Simulation summary

formula, system, method, remark, ¹¹⁵In C_Q [MHz]
low-density amorphous InGaZnO4 (5.24 g/cm³), "In atom (bonded to 5 O; 3.95 Å from the defect) at an O vacancy holding one H (charge +1; as H on metal; the missing O was bonded to 2 Ga and 1 Zn; nearest metals Ga at 1.7 Å, Zn at 1.8 Å, Ga at 2.8 Å, Zn at 3.4 Å and Ga at 3.7 Å)", HSE06 on r2SCAN geometries, "such values missed their lab check, which had only other elements; a learned potential made the glass; the structure isn't a minimum in HSE06; includes a lasting rearrangement of the glass; the sign means little, as η is near 1", -216